First-principles data

Q: What does r2SCAN meta-GGA give for SnGaPdIrSr (P4/nmm) (remark: metallic, and in good metals electrons carry most of the heat)?
A: The ratio of bulk to shear moduli (K/G) is 3.86, the longitudinal speed of sound is 3.88 km s⁻¹, the speed of sound (transverse waves) is 1.70 km s⁻¹, the average speed of sound is 1.92 km s⁻¹, the Debye temperature TD is 207 K and the minimum lattice thermal conductivity is 0.53 W m⁻¹ K⁻¹.